Computed values

HSE06+D3 gives Zn$_{2}$CdMgTe$_{4}$ (I$\bar{4}$2m) a computed least direct gap of 2.37 eV, a computed band gap with spin-orbit coupling of 2.07 eV, a density of 5.37 g/cm³ and an energy above competing phases of 32 meV/atom.

r2SCAN predicts that RhLaC$_{2}$ (P4$_{1}$) has a bulk modulus of 150 GPa.

r2SCAN predicts that Zn$_{2}$ScGe$_{2}$ (Cmcm) has a bulk modulus of 89 GPa.

r2SCAN gives Zn$_{3}$PtSr$_{2}$ (Fmmm) an energy of formation of -0.5 eV/atom.

r2SCAN predicts that a (001) slab of Al$_{2}$Ba$_{3}$Si$_{2}$ (Immm) (remark: on (001), next to Ba and Si, at a higher saddle than the lowest, with the bond at 1.53 Å) has a transition-state energy for splitting N2 in r2SCAN of 0.598 eV.

r2SCAN gives Ca6AuIn2 (P-62m) a mean energy of a set of vacancies of 1.17 eV.

r2SCAN predicts that Al$_{2}$Fe$_{3}$Si (P$\bar{3}$m1) (remark: the magnetic order is undecided) has a largest atomic moment of 1.12 μB, a magnetisation of 0.00 T, a size of the spin polarisation at Fermi level of 0.00 % and a lead of parallel spins over the best other order of -2 meV per magnetic atom.

r2SCAN predicts that ScBiO$_{4}$ (P2/c) has a shear modulus of 69 GPa and a Young's modulus of 180 GPa.

r2SCAN predicts that a (210) slab of C15 W$_{2}$Zr has a surface energy of 3.3 J/m2.

r2SCAN gives a (130) slab of BeNb$_{4}$C$_{2}$ (Cmcm) (remark: on (130), next to Nb) a barrier to splitting adsorbed NH3 in r2SCAN of 0.46 eV and a transition-state energy for splitting NH3 in r2SCAN of -0.726 eV.

r2SCAN gives selenium at an interstitial site (Se$_\text{i}$) in Gd$_{2}$Si$_{2}$O$_{7}$ (P2$_{1}$/c) a volume that one added Se atom takes up of 65.8 Å³ and a change of the cell's net moment with one Se atom added of 0.00 μB.

HSE06 gives Cu4TiTe4 (R3m) a computed least direct gap of 0.49 eV and a computed band gap with spin-orbit coupling of 0.19 eV.

r2SCAN gives Sn$_{2}$La$_{2}$O$_{7}$ (Fd$\bar{3}$m) a volume of 14 Å³/atom.

HSE06 predicts that HoNd$_{3}$O$_{6}$ (R$\bar{3}$) (remark: 4f moments left out) has a net moment of 0.0 μB/atom.

r2SCAN predicts that MnScGe (Pnma) has a computed band gap of 0.0 eV.

the study of a defect (r2SCAN, against HSE06's band edges) predicts that interstitial Al in Sr2Zr7O16 (R-3) has a defect's formation energy in mid-gap, under the growth that favours it of -1.00 eV and an interstitial's formation energy in mid-gap, from its element of -1.49 eV.

r2SCAN gives Cu$_{2}$PS$_{4}$ (I$\bar{4}$) an energy of formation of -0.3 eV/atom.

PBEsol gives La24Al7RhO48 (Cm) a density of 5.96 g/cm³ and an energy above competing phases of 60 meV/atom.

r2SCAN predicts that CdSb$_{2}$O$_{6}$ (P$\bar{3}$1m) has a net moment of 0.0 μB/atom.

r2SCAN predicts that RuCoO$_{4}$ (Cmmm) has a largest atomic moment of 0.36 μB, a magnetisation of 0.00 T, a size of the spin polarisation at Fermi level of 0.00 % and a lead of parallel spins over the best other order of -14 meV per magnetic atom.

RPBE predicts that a (111) slab of MoCoBa$_{2}$O$_{6}$ (Fm$\bar{3}$m) (slab: large) has an adsorption energy of OH by RPBE of -0.372 eV.

r2SCAN predicts that Mn$_{4}$ZrYGe$_{4}$ (P4/mmm) has a mean energy of a set of vacancies of 1.12 eV.

r2SCAN gives CrZn$_{7}$Cd$_{24}$O$_{32}$ (Cm) (remark: the magnetic order is undecided) a largest atomic moment of 1.56 μB, a magnetisation of 0.03 T, a size of the spin polarisation at Fermi level of 8 % and a lead of parallel spins over the best other order of 0.0 meV per magnetic atom.

r2SCAN+rVV10 gives the (120) surface of Ba2ZnSb2 (Ibam) a surface energy of 0.6 J/m2.

r2SCAN+rVV10 predicts that a (10$\bar{1}$) slab of Au$_{3}$GaN$_{20}$O$_{56}$ (P$\bar{1}$) has a surface energy of 0.3 J/m2.

r2SCAN+rVV10 gives NbGa$_{15}$Se$_{40}$ (P1) (remark: the magnetic order is undecided) a net moment of 0.0 μB/atom.

the study of doping limits (r2SCAN+rVV10, against HSE06's band edges) predicts that InSbS (C2/m) has a n-type doping limit below the conduction-band bottom of 0.163 eV.

r2SCAN predicts that a (130) slab of MgB (Cmcm) has a work function of 3.7 eV.

r2SCAN predicts that a (11$\bar{1}$) slab of monoclinic double perovskite MoCaSr$_{2}$O$_{6}$ has a surface energy of 1.0 J/m2.

r2SCAN+rVV10 gives AgGe$_{2}$Te$_{3}$ (P$\bar{1}$) an energy of formation of 0.0 eV/atom.

the study of a molecule's splitting in DFT (r2SCAN, on a path from the gas that only a learned potential relaxed) predicts that a (0001) slab of Hf$_{2}$CBi (P6$_{3}$/mmc) (remark: on the Hf side of (0001)) has a barrier to splitting gaseous H2O in r2SCAN of 0.00 eV.

HSE06 predicts that VMgCuO$_{4}$ (Cmcm) has a net moment of 0.0 μB/atom.